First-principles data

With r2SCAN+rVV10, we obtain for CdRh2Th2(310) in P4/mbm a surface energy γ of 1.54 J m-2. With r2SCAN+rVV10, we obtain for Bi2Ge2Se5(0001) in P-3m1 a surface energy γ of 0.15 J m-2. With r2SCAN, we obtain for Ca3LiNi(101) in Pnma (ISPIN = 1) a surface energy γ of 0.47 J m-2. With r2SCAN, we obtain for O4S3Tb4(100) in Amm2 a surface energy γ of 1.10 J m-2. With r2SCAN, we obtain for AlS4Y5(001) in I4/m a surface energy γ of 0.70 J m-2. Calculations on Dy2O2Pb(105) in I4/mmm with r2SCAN yield a surface energy γ of 1.04 J m-2. Calculations on the (332) surface of Nb4ZnSi in P4/mcc with r2SCAN yield a surface energy γ of 2.45 J m-2. Calculations on the (110) surface of A15 Nb3Ga in Pm-3n with r2SCAN yield a surface energy γ of 2.19 J m-2.